formula  case  theory  remark  minimum adsorbate–surface I–Co distance [angstrom]  minimum adsorbate–surface I–Si distance [angstrom]
I* on Co/Si-terminated CoSi(100) with 3.4 CO* per nm²  1.17 nm² cell  rev-vdW-DF2  -  2.64  2.67
atomic I adsorbed on Si-terminated CoSi2(111) precovered with 4.0 (Cp) per nm²  1.49 nm² cell  rev-vdW-DF2  the layer rearranges into a higher form than its reference, and a lower one may exist; the layer has a lower arrangement that the search missed  2.67  2.75